Relaxed structures from a DFT study of interstitial B near the interface of amorphous Al2O3 on amorphous InGaZn4O7

They can include metastable forms and reference structures, such as a clean host or a free molecule. Learned potentials proposed many of the starting structures, and made any amorphous part.

A periodic cell (Al104BGa22In22O310Zn88, charge +3), relaxed in HSE06:
547
Lattice="11 11 0 -11 11 0 0 0 25.5228" pbc="T T T"
Zn 3.567 4.383 0.04
O 2.171 11.326 0.002
Al -7.378 12.355 0.015
Zn 3.587 15.4 0.041
Al 3.613 12.356 0.055
O -5.49 14.86 0.145
Zn 0.558 1.345 0.172
O -2.445 7.757 0.157
Zn 0.553 12.354 0.176
O 5.534 14.904 0.166
O -2.433 18.765 0.178
Al -0.32 4.585 0.333
Al -0.307 15.602 0.344
Zn 2.249 17.973 0.344
Zn 2.23 6.969 0.363
Zn -0.492 7.903 0.418
Zn -5.905 8.634 0.352
Zn 5.09 8.645 0.4
Zn -0.474 18.914 0.425
Ga -4.358 11.493 0.484
Ga 6.65 11.506 0.515
In -3.43 5.823 0.647
O -4.007 9.724 0.56
O 7.007 9.737 0.585
In -3.415 16.831 0.666
O -7.793 8.841 0.756
O 3.196 8.839 0.776
O 2.999 5.608 1.418
O -4.981 7.197 1.407
O 6.024 7.206 1.428
Zn -2.378 13.296 1.391
Zn 8.624 13.306 1.41
O 3.004 16.62 1.419
O -7.041 12.87 1.673
O 3.973 12.867 1.707
O -0.563 1.558 1.815
O -0.565 12.564 1.821
O -3.221 14.983 2.044
O -3.222 3.992 2.051
O -0.135 4.473 2.117
O 0.877 7.596 2.086
In -3.253 8.447 2.094
In 7.753 8.452 2.118
O -4.123 12.357 2.088
O 6.881 12.372 2.114
O -0.127 15.491 2.127
O 0.879 18.603 2.083
In -5.268 14.188 2.234
In 5.731 14.205 2.264
Zn 4.465 6.523 2.365
Zn 4.475 17.52 2.369
O -2.313 6.598 2.549
Zn 1.364 5.692 2.56
Zn -8.618 8.891 2.593
Zn 2.369 8.89 2.608
Zn 1.382 16.705 2.569
O -2.322 17.591 2.557
Zn -0.3 10.898 2.761
Zn 10.7 10.896 2.762
O -1.461 9.353 2.936
O -9.318 10.683 3.019
O 1.686 10.685 3.038
Ga -7.934 11.961 3.018
O -1.455 20.351 2.954
Zn 0.339 2.786 3.149
Ga 3.074 11.962 3.053
Zn 0.349 13.795 3.152
O -6.107 15.868 3.274
O 4.878 15.875 3.308
Zn -0.517 7.678 3.51
Zn -0.501 18.681 3.511
In -2.053 4.824 3.624
O -7.197 7.907 3.613
O 3.806 7.912 3.616
O -4.036 9.563 3.632
O 6.973 9.587 3.643
In -2.039 15.815 3.62
O 2.183 2.433 3.795
O -6.594 11.003 3.813
Zn -4.679 11.621 3.825
O 2.186 13.435 3.808
O 4.411 11.005 3.857
Zn 6.323 11.651 3.86
O -5.469 13.529 4.34
O 1.968 5.448 4.431
Zn -5.709 8.932 4.427
Zn 5.291 8.959 4.421
O 5.547 13.54 4.364
O 1.966 16.459 4.446
In 3.468 3.852 4.585
Ga -2.346 9.984 4.586
Ga 8.659 10.003 4.601
In 3.45 14.854 4.633
O -0.786 3.388 4.687
O -0.772 14.401 4.687
Zn -5.233 5.718 4.83
O 0.942 8.387 4.847
O -0.713 11.142 4.767
O 10.292 11.159 4.77
Zn -5.212 16.706 4.792
O 0.957 19.39 4.838
O -1.025 6.308 5.02
O -1.028 17.322 5.027
Zn 2.614 7.292 5.057
Zn -9.926 10.346 5.062
Zn 1.075 10.345 5.066
Zn 2.633 18.297 5.074
O -3.409 5.009 5.27
O -3.326 11.4 5.336
O -3.4 16 5.262
O 7.688 11.423 5.357
O 6.374 7.354 5.525
O -4.636 7.364 5.562
In 0.395 4.829 5.72
Zn -6.731 11.481 5.688
Zn 4.267 11.452 5.742
In 0.398 15.831 5.739
O -2.063 8.623 5.804
O -2.065 19.64 5.82
Ga -2.859 6.845 5.899
Zn -1.574 12.517 5.907
Zn 9.415 12.554 5.903
Ga -2.85 17.852 5.887
O -6.351 15.644 6.047
In -4.544 14.215 6.141
O 4.649 15.642 6.084
O -5.955 9.727 6.189
O 5.103 9.713 6.217
O -8.591 11.213 6.183
O 2.402 11.184 6.208
In 6.447 14.223 6.178
In -0.214 18.954 6.549
In -0.222 7.947 6.568
O 1.799 3.572 6.673
O 1.824 14.566 6.658
O 3.244 7.686 6.839
Zn 1.494 1.664 6.939
Zn -4.376 10.771 6.871
Zn 6.649 10.79 6.908
O 3.252 18.688 6.859
O -5.613 12.442 6.999
O 5.382 12.445 7.022
Zn 1.517 12.646 7.009
Zn 5.279 8.037 7.142
O -2.803 13.448 7.102
O 8.195 13.459 7.146
Zn -5.669 8.108 7.214
O 0.562 6.144 7.415
Zn -8.197 9.572 7.388
Zn 2.79 9.566 7.431
O 0.551 17.169 7.425
O -0.291 1.459 7.582
O 0.803 9.331 7.635
O -0.291 12.42 7.583
O 0.794 20.384 7.573
O -2.28 6.853 7.727
O -2.294 17.863 7.727
Zn 4.673 5.095 7.931
Zn 4.68 16.126 7.966
Zn 2.296 6.801 8.248
O -4.763 15.009 8.162
O 6.245 15.031 8.195
Zn 2.304 17.813 8.271
O -4.235 9.627 8.418
Zn -1.293 2.852 8.527
Ga 1.959 3.817 8.514
O 5.6 6.737 8.507
O -5.399 6.754 8.545
O 6.865 9.766 8.513
Zn -6.774 12.163 8.525
Zn -1.296 13.834 8.49
Ga 2.002 14.823 8.504
Zn 0.058 10.789 8.629
Zn 4.252 12.173 8.575
Zn 0.059 21.815 8.579
Zn -4.021 13.317 8.735
Zn -3.692 5.606 8.82
Zn 6.996 13.353 8.783
Zn -3.694 16.59 8.761
Zn -0.757 5.706 8.93
O -7.154 10.284 8.899
O 3.857 10.282 8.925
O -8.401 13.139 8.935
O 2.579 13.112 8.904
Zn -0.761 16.704 8.931
O 3.121 5.092 9.108
In -2.683 8.472 9.085
In 8.344 8.49 9.082
O 3.111 16.132 9.125
O -2.218 15.435 9.306
O 0.401 3.982 9.434
O -2.208 4.446 9.354
O 0.405 14.999 9.355
O -1.484 10.056 9.668
O 9.557 10.092 9.716
O 2.442 7.639 9.932
O -5.334 12.366 9.896
O 5.709 12.397 9.938
O 2.285 18.747 9.919
Zn -5.288 10.21 10.049
O -2.444 12.969 10.008
Zn 5.69 10.24 10.085
O 8.607 13.018 10.084
O -9.791 10.996 10.213
O -0.523 7.058 10.291
O 1.181 10.935 10.258
O -0.629 18.092 10.336
O -3.453 7.074 10.407
Zn -5.454 7.267 10.405
Zn 5.535 7.269 10.361
O -3.48 18.1 10.38
In -8.131 9.609 10.642
In 2.83 9.591 10.655
Ga 8.532 11.328 10.72
Ga -2.433 11.302 10.759
In -8.823 12.711 10.972
In 2.18 12.652 10.976
Ga -2.548 14.571 11.039
Ga -2.574 3.665 11.098
Zn 3.479 5.098 11.13
Ga 1.102 7.213 11.079
Ga 1.026 18.245 11.114
O -6.248 8.837 11.233
O 4.756 8.816 11.232
Zn 3.478 16.102 11.226
O -3.833 10.36 11.347
O -4.363 14.815 11.31
Zn 0.508 15.319 11.297
Zn -0.112 21.14 11.325
Zn 0.378 4.344 11.385
Zn -0.215 9.904 11.37
O 7.173 10.37 11.379
Ga -5.563 13.405 11.362
Ga 5.419 13.448 11.406
O 6.619 14.869 11.378
O 3.726 14.174 11.526
O -7.241 14.186 11.632
Zn -2.078 17.727 11.63
Zn -2.014 6.927 11.715
O -1.311 15.755 11.749
O 3.512 11.276 11.809
O -1.406 4.894 11.875
O 4.948 6.097 11.931
O -7.602 11.281 11.862
O -6.055 6.144 11.953
O 1.692 16.753 12.049
O 1.708 5.699 12.072
O 1.186 8.765 12.051
O -1.225 11.348 12.124
O 0.74 13.596 12.133
O 0.969 19.797 12.09
O 0.684 2.566 12.156
O 9.617 11.24 12.281
O -1.613 8.601 12.669
Zn -4.522 16.195 12.704
Zn -4.525 5.302 12.766
Zn 4.486 7.803 12.846
O -2.548 2.583 12.896
O -2.518 13.56 12.875
Zn -6.272 7.854 12.98
Zn -3.253 9.583 13.013
Ga -0.857 1.901 13.132
Zn 7.956 9.989 13.055
O -5.381 12.544 13.083
O 5.662 12.577 13.139
Ga -0.793 12.87 13.066
Al -6.911 11.521 13.435
Al 4.107 11.545 13.419
O -2.872 17.064 13.371
O -1.977 19.438 13.439
O -3.004 6.214 13.63
Zn -0.014 8.526 13.709
Zn -1.182 16.097 13.651
Zn -0.027 19.56 13.748
Zn -1.345 5.253 13.82
Zn -6.749 14.295 13.836
O 2.88 7.533 13.881
O 2.98 18.558 13.857
Al 1.964 6.04 13.968
Zn 4.285 14.295 14.041
O -4.651 8.348 14.11
Ga -3.881 13.25 14.055
Ga 7.089 13.443 14.119
Zn 1.538 13.678 14.149
Al 2.006 17.079 14.06
Zn 1.522 2.603 14.169
O 3.186 12.712 14.233
O 2.705 15.442 14.243
O 0.2 17.619 14.246
O 2.762 4.473 14.313
O 0.238 6.596 14.303
O -7.789 12.705 14.31
O -4.827 14.946 14.262
O 6.166 15.067 14.324
O 0.153 1.164 14.416
O -0.448 3.686 14.39
O -6.786 9.992 14.361
O 4.11 10.062 14.414
O 0.207 12.168 14.374
O -0.408 14.638 14.444
O 5.52 7.99 14.573
O -3.798 10.702 14.586
Al -2.73 18.322 14.627
O 7.09 10.284 14.763
Al 2.789 8.926 14.947
O 1.161 9.571 14.878
O 1.225 20.608 14.873
Al -3.431 7.313 14.972
Al -8.147 8.912 14.967
Al -5.205 9.783 15.247
B 5.686 6.905 15.366
Al 5.555 9.696 15.47
Al -10.689 10.946 15.592
Al 0.329 10.977 15.567
O -4.058 17.431 15.562
O 7.732 12.761 15.735
O -1.966 7.814 15.848
O -3.227 12.908 15.777
O 4.758 6.041 15.949
O 9.649 10.323 15.971
O -1.324 10.418 15.983
Al 8.027 11.053 16.03
Al -2.902 11.19 16.007
Al -4.992 15.572 15.963
Al 5.893 15.771 16.05
O 4.35 16.681 15.998
O 1.848 17.052 15.996
O -1.71 18.596 16.038
Al -0.294 3.737 16.11
O 1.957 6.034 16.065
Al 0.262 6.675 16.12
Al 2.968 15.43 16.146
Al 0.188 17.727 16.103
Al 2.852 4.361 16.168
O -4.183 6.373 16.237
O 4.594 14.235 16.152
O -6.428 14.39 16.178
Al -0.191 14.732 16.155
O 1.451 3.22 16.265
O 1.527 14.224 16.276
O -5.667 11.223 16.545
O -0.861 5.394 16.603
O -7.766 8.421 16.602
O 3.169 8.427 16.605
O -4.604 8.95 16.697
O 5.284 11.132 16.663
O -0.75 16.35 16.694
O -3.575 4.123 16.91
O 6.245 8.842 16.901
O -3.517 15.258 16.921
Al -1.285 8.945 16.974
O 0.326 8.171 17.104
O -10.17 11.519 17.088
O 0.906 11.521 17.053
Al -6.178 12.841 17.092
Al 4.823 12.801 17.137
O 0.425 19.22 17.127
Al -1.18 19.932 17.059
O -1.18 2.817 17.231
O -1.168 13.871 17.275
Al 3.483 6.594 17.41
Al 3.513 17.483 17.397
Al -2.478 5.379 17.514
Al 1.623 12.972 17.547
Al -3.025 13.549 17.523
Al 7.947 13.498 17.512
Al 1.567 1.962 17.556
Al -2.284 16.334 17.609
O -3.285 11.072 17.749
Al -4.59 7.485 17.79
O 7.709 11.002 17.781
O 3.181 4.805 17.874
Al 1.893 8.699 17.879
O -7.737 12.558 17.908
O 3.068 15.726 17.925
Al 1.999 19.662 17.863
Al -4.933 10.291 17.983
O 3.284 12.537 17.969
Al 6.062 10.316 18.125
O -4.837 13.454 18.146
Al 6.437 7.642 18.168
O 6.164 13.345 18.212
O -5.968 6.553 18.417
O -3.218 17.58 18.438
O 5.014 6.665 18.493
O -3.225 6.613 18.553
O 2.411 7.233 18.65
O 2.458 18.195 18.645
O -1.54 9.447 18.662
O -1.533 20.434 18.706
O 1.096 3.001 18.886
O -8.747 10.06 18.852
O 2.234 10.073 18.875
O 1.084 13.928 18.925
Al -0.828 3.086 19.099
O -1.845 4.583 19.064
O -5.076 8.852 19.054
O -2.243 12.929 19.119
O 8.771 12.907 19.099
Al -0.793 14.048 19.145
Al -2.076 11.159 19.25
O -1.813 15.579 19.166
O 6.079 8.933 19.316
O -5.894 11.218 19.313
Al 8.942 11.155 19.287
Al -7.656 11.384 19.26
Al 3.326 11.391 19.317
Al 2.531 4.242 19.446
O 5.078 11.181 19.422
Al 2.516 15.185 19.48
Al -5.26 14.125 19.709
Al 5.739 14.099 19.742
O -4.547 4.7 20.039
O -4.551 15.733 20.04
O 1.146 5.31 20.052
Al -2.818 5.636 20.136
Al -5.807 5.94 20.065
Al 5.162 5.945 20.121
O 0.724 8.442 20.131
Al -1.008 8.524 20.056
O -7.058 14.147 20.06
O 3.935 14.101 20.103
O 1.144 16.279 20.079
Al -0.997 19.525 20.105
Al -2.839 16.605 20.198
O 0.727 19.412 20.154
O -0.342 11.27 20.258
O 10.67 11.258 20.262
Al 2.046 17.948 20.343
O -1.662 7.006 20.448
Al 2.005 6.986 20.355
Al -9.807 10.15 20.43
Al 1.163 10.174 20.445
O -1.808 18.067 20.446
O 3.545 5.594 20.631
Al -5.974 8.652 20.566
O -3.258 10.81 20.554
O 7.755 10.839 20.598
O 3.577 16.579 20.636
Al 5.018 8.663 20.703
O -8.568 11.463 20.78
O 2.412 11.46 20.826
O -0.451 3.029 20.918
Al -4.894 11.379 20.892
O -7.7 8.343 20.979
O 3.292 8.351 21.013
Al 6.115 11.382 20.989
O -0.449 14.016 20.964
O -5.11 13.111 21.133
O -5.149 7.172 21.171
O 5.839 7.15 21.231
O 5.892 13.11 21.189
Al 0.59 4.36 21.406
Al 0.601 15.341 21.438
O -1.484 9.194 21.638
O -5.73 10.009 21.637
Al -0.25 1.435 21.671
O 5.268 10.015 21.739
Al -0.25 12.417 21.696
O -1.474 20.207 21.674
Al -6.78 13.669 21.83
Al 4.218 13.659 21.867
O 2.211 3.76 22.033
O -2.619 5.555 22.003
O -2.6 16.544 22.036
O 1.821 6.645 22.143
O 2.219 14.741 22.058
O 1.841 17.63 22.137
Al -1.974 7.303 22.174
Al -2.601 10.487 22.218
Al -1.998 18.306 22.206
Al 8.419 10.509 22.255
O -10.051 10.094 22.352
O 0.922 10.1 22.366
Al 3.273 5.346 22.522
O -1.772 12.126 22.52
O 9.246 12.147 22.54
Al 3.295 16.346 22.515
Al -8.652 11.342 22.577
Al 2.334 11.339 22.617
Al -8.022 8.076 22.745
O -7.045 12.172 22.749
Al 2.952 8.076 22.78
O 3.945 12.165 22.797
O -6.282 15.11 22.797
O 4.711 15.1 22.829
O 1.065 1.635 22.929
O -0.206 4.809 22.942
O -4.179 11.344 22.95
O -3.369 7.942 22.987
O 7.617 7.936 23.033
O 6.833 11.356 22.986
O 1.053 12.628 22.974
O -0.193 15.802 22.967
Al -5.023 7.224 23.066
Al 5.962 7.219 23.138
O -6.785 6.84 23.154
O 4.195 6.84 23.177
Al -2.042 4.598 23.329
O -0.573 7.497 23.266
O -0.564 18.49 23.252
Al -0.399 9.314 23.377
Al -5.942 10.571 23.37
Al 5.037 10.578 23.44
O -3.436 14.388 23.394
O 7.561 14.398 23.394
Al -2.02 15.573 23.352
Al -0.381 20.311 23.368
O -7.746 9.862 23.473
O 3.229 9.858 23.511
Al -3.109 12.664 23.533
Al 7.903 12.686 23.553
Al 0.822 17.359 23.648
Al 0.802 6.354 23.653
Al 1.637 3.278 23.767
Al 1.648 14.285 23.794
O -2.053 9.952 23.884
O 8.96 9.954 23.908
Al -4.957 15.214 23.996
Al 6.048 15.231 23.997
O 2.267 5.095 24.081
O -5.245 8.879 24.066
O 5.743 8.874 24.116
O 2.285 16.101 24.088
O -4.458 5.892 24.197
O 1.911 7.874 24.229
O -4.473 16.875 24.233
O 1.934 18.879 24.204
Al -3.309 8.884 24.539
Al 7.7 8.898 24.572
O -7.99 13.742 24.744
O 3.012 13.746 24.785
Al -8.878 9.579 24.992
Al 2.101 9.579 25.025
O 0.388 3.171 25.091
O -1.923 4.75 25.11
O 0.281 9.547 25.086
O -5.951 11.419 25.058
O 5.044 11.417 25.107
O 0.394 14.183 25.111
O -1.916 15.75 25.125
O 0.3 20.543 25.073
O -2.99 12.468 25.252
O 8.008 12.483 25.271
O 0.335 6.151 25.418
O 0.347 17.165 25.414
O -8.823 11.327 25.49
